Formula & System & Method & Remark & Result \\
\hline
Cu(111) + adatom & reaction Cu* + HCl(g) + 2 PMe3(g) → CuCl(PMe3)2(g) + 0.5 H2(g) at the added Cu atom (originally bonded to 3 Cu), surface area of 1.37 nm² per cell & RPBE//r2SCAN+rVV10 & not checked against measurements & ΔE$_{overall}$ per atom removed -1.65 eV \\
amorphous In-Ga-Zn oxide (In:Ga:Zn = 4:2:3) & Zn atom (neighbours O at 1.94, 1.97 and 1.99 Å; H at 1.70 Å; nearest metal In at 2.97 Å; 1.7 Å from the defect) at an O vacancy holding one H (charge +1; as H on metal; the missing O was bonded to 1 In, 1 Ga and 2 Zn; nearest metals Zn at 1.8 Å, Zn at 2.1 Å, In at 2.5 Å, Ga at 2.9 Å and Zn at 3.4 Å) & r2SCAN meta-GGA & not checked against measurements; a learned potential made the glass; without the cell's charged background, about 0.2 eV higher per unit of positive charge; with the core hole its sign may differ & initial-state Zn 1s core-level binding energy shift relative to the Zn average in the defect-free film 0.62 eV; defect-induced initial-state shift in the Zn 1s binding energy of the same atom 0.72 eV \\
the gas-phase dissociative electron attachment e⁻ + SiH2(iPr) → SiH2 + iPr⁻ & - & r2SCAN-D4//ωB97X-D3(BJ) & not checked against measurements & E$_{th}$ (thermochemical, 0 K) 2.96 eV \\
rock-salt MgO & (111) film clamped to the lattice of TiN, space group Fm-3m, pseudocubic axes a ≤ b ≤ c, single domain at 0 K and fixed strain & DFT (PBEsol) & not checked against measurements; functionals give different space groups; r2SCAN+rVV10 misses the rise in permittivity seen in real (Be,Mg)O films & avg. static dielectric constant κ 10.0; total (electronic + ionic) out-of-plane dielectric constant 10.0; static dielectric tensor component ε$_{aa}$ 10.0; static permittivity in the b direction 10.0; static dielectric tensor component ε$_{cc}$ 10.0 \\
F at the coincidence interface of Rh(111) with two sheets of graphene & 1 solute per 0.81 nm², 13:16 surface-cell coincidence, twist 13.9°, graphene strain -1.6% and -1.6% & RPBE+D4 & not checked against measurements; an idealized interface, with no sites tried inside the graphene & min E$_{seg}$ vs. substitutional solute in bulk Rh (E$_{seg}$ < 0: segregation favored) -3.46 eV \\
F⁻ attack on a Ge(OH)$_{2}$F-OGe(OH)$_{3}$ cluster representing GeO$_{2}$ with Ge–O bond rupture in aqueous medium & 1 M etchant, 3 more waters treated explicitly, associative channel & LC-ωPBE-D3(BJ)/SMD//B3LYP-D4 & this method missed its lab check & relative Gibbs energy of intermediate 3 (adduct, 25 °C, separated reactants = 0) 16.6 kJ mol⁻¹; TS4 Gibbs energy ΔG referenced to the separate reactants at 25 °C (Ge–O bond rupture) 17.1 kJ mol⁻¹; G$_{rel}$ of the product complex (25 °C, reference: infinitely separated reactants) -15.9 kJ mol⁻¹ \\
a single Rh adatom on Mo(110), with half a layer of O in threefold hollows (2×1) & including any reaction with the surface & r2SCAN+rVV10 & this method missed its lab check; it reacts with the surface, and a lower structure may well be missing & binding energy relative to the free atom (positive = bound) 4.77 eV \\
Hf(Zr) substitutional point defect at the 180° domain wall with (110) wall plane in FE orthorhombic Pca2_1 Hf$_{0.5}$Zr$_{0.5}$O$_{2}$ & with the tetragonal pattern reversed and the polar layers in register, cations ordered in planes that alternate along c, charge 0, defect at (0, 0.5, 0.5) of the non-polar parent's cell, one defect per 74 Å² of wall & r2SCAN+rVV10 & not checked against measurements & binding energy between defect and domain wall, E$_{b}$ > 0 for attraction 0.006 eV; abs(ΔE) between the two domains 0.001 eV \\
an adlayer of N(CH3)2 on Si-terminated tetragonal WSi2(112) & 1.24 nm² cell & rev-vdW-DF2 & the surface itself rearranges; a forced packing, past saturation & work function at an adsorbate density of 7.2 nm⁻² 3.05 eV; layer-averaged Bader charge of the adsorbates at a surface density of 7.2 nm⁻² -0.76 e \\
wurtzite AlN doped with Hf (6.25% of cation sites), charge-compensated by cation vacancies (2.08% of cation sites) & (0001) epitaxial film, +2% biaxial strain, alloy modeled by one Al$_{44}$Hf$_{3}$N$_{48}$ SQS & DFT (PBEsol) & not checked against measurements & static dielectric constant perpendicular to c at fixed strain 9.09; static dielectric constant along c at fixed strain 11.49 \\
unpassivated silicon (100) in the p(2×2) tilted-dimer structure & O atom (bonded to H and C) of intact adsorbed hexafluoroacetylacetone (enol), surface concentration Γ = 0.85 nm⁻² & HSE06 ΔSCF on r2SCAN+rVV10 geometries & not checked against measurements & core-level O 1s binding-energy shift (relative to O bonded to H and C in gaseous Hhfac) -2.50 eV \\
gaseous Cu(nacnac)(PMe3) & nacnac: N,N'-dimethyl-2,4-pentanediiminato & PBE0-D3(BJ) & - & total dipole moment 3.38 D; energy of the highest-lying occupied molecular orbital -4.74 eV; calculated frontier orbital energy gap 4.41 eV; zero-point energy (ZPE) 808.3 kJ mol⁻¹; S⦵(298 K) 595 J/(mol K); calculated harmonic wavenumber of the strongest IR absorption band 1539 cm⁻¹ \\